{"compound": "SSe3SnTi", "system": "freestanding sheet", "method": "DFT (PBEsol)", "unit-cell edge length a [Å]": 3.551, "b-axis lattice constant [Å]": 6.481, "mean nearest-neighbour distance [Å]": 2.528, "separation of the outermost nuclei along the surface normal [Å]": 3.144}
{"compound": "tetragonal Ba2O6TaTi", "space_group": "P4/mmm, tetragonal", "system": "(001) biaxial strain, ε = -2%", "method": "DFT (PBEsol)", "unit-cell edge length a [Å]": 3.952, "c lattice constant [Å]": 8.183, "density [g/cc]": 7.787, "mean nearest-neighbour distance [Å]": 2.144, "min. O–1NN distance [Å]": 1.976, "maximum distance from O to its first-shell neighbors [Å]": 2.069}
{"compound": "cubic F3Sb", "space_group": "Fm-3m, cubic", "method": "DFT (PBE)", "density [g/cc]": 6.492, "mean nearest-neighbour distance [Å]": 2.458, "unit-cell edge length a [Å]": 5.676, "mean Sb-site bond distance (CN = 8) [Å]": 2.458, "experiment": "F3Sb (Ama2): density = 4.38 g/cm³"}
{"compound": "cubic Cl6NaRb2Sb", "space_group": "Fm-3m, cubic", "system": "fixed Rb2CuSbCl6 cell", "method": "rSCAN", "me* [mₑ]": 0.56}